## triclinic CsLi₃TiS₄ in P1̄, triclinic
HSEsol results
magnetic moment per atom: 0.00 μB/atom

## tetragonal CoWBO₆ in P4/nnc, tetragonal
r2SCAN+U results
magnetic moment per atom: 0.00 μB/atom

## orthorhombic Ca₃C₃I₂ in Cmcm, orthorhombic
r2SCAN+rVV10 results
magnetic moment per atom: 0.00 μB/atom

## orthorhombic MnCo₂B₂ in Cmmm, orthorhombic
DFT-r2SCAN results
remark: the magnetic order is undecided
magnetic moment per atom: 1.21 μB/atom

## Mn2Co3Ga in Cmmm
DFT-r2SCAN results
magnetic moment per atom: 0.00 μB/atom

## Zn3O2S in P61
r2SCAN+rVV10 results
magnetic moment per atom: 0.00 μB/atom

## monoclinic InNb₃O₆ in P2₁, monoclinic
DFT-r2SCAN results
magnetic moment per atom: 0.00 μB/atom

## monoclinic Tc(NH₃)₂O(OH)₂ in C2, monoclinic
r2SCAN+rVV10 results
magnetic moment per atom: 0.00 μB/atom

## CuMgMo2N3 in R-3m
DFT-r2SCAN results
magnetic moment per atom: 0.00 μB/atom

## tetragonal Sn₂VO₄ in P4₂/mbc, tetragonal
r2SCAN+U+rVV10 results
magnetic moment per atom: 0.00 μB/atom

## trigonal Bi₂SnSb₂Se₄ in P3̄m1, trigonal
optB86b-vdW results
magnetic moment per atom: 0.00 μB/atom

## moganite-type AlPO₄
DFT-r2SCAN results
magnetic moment per atom: 0.00 μB/atom

## rhombohedral K₂TlInO₄ in R3̄m, rhombohedral
DFT-r2SCAN results
magnetic moment per atom: 0.00 μB/atom

## trigonal Co₂In₂Si₃ in P3, trigonal
DFT-r2SCAN results
remark: the magnetic order is undecided
magnetic moment per atom: 0.06 μB/atom

## MgCu2Ag in P4mm
DFT-r2SCAN results
magnetic moment per atom: 0.00 μB/atom

## monoclinic Cu₄TaO₄ in P2/c, monoclinic
DFT-r2SCAN results
magnetic moment per atom: 0.00 μB/atom

## trigonal Y₃SnAs₂ in P3̄m1, trigonal
DFT-r2SCAN results
magnetic moment per atom: 0.00 μB/atom

## trigonal TiV₂Pd₉ in P3̄m1, trigonal
DFT-r2SCAN results
magnetic moment per atom: 0.00 μB/atom

## hexagonal Ba₃Sc₄O₉ in P6₃/m, hexagonal
DFT-HSE06 results
magnetic moment per atom: 0.00 μB/atom

## tetragonal NiBe₃O in P4̄m2, tetragonal
DFT-r2SCAN results
remark: the magnetic order is undecided
magnetic moment per atom: 0.05 μB/atom

## monoclinic Bi₂RuO₅ in P2₁/c, monoclinic
DFT-r2SCAN results
magnetic moment per atom: 0.00 μB/atom

## tetragonal Mn₂Au in I4/mmm, tetragonal
DFT-r2SCAN results
magnetic moment per atom: 0.00 μB/atom

## trigonal Li₂Bi₄Se₇ in P3̄m1, trigonal
r2SCAN+rVV10 results
magnetic moment per atom: 0.00 μB/atom

## rhombohedral Ca₄NiO₅ in R3̄m, rhombohedral
r2SCAN+U results
remark: the magnetic order is undecided
magnetic moment per atom: 0.20 μB/atom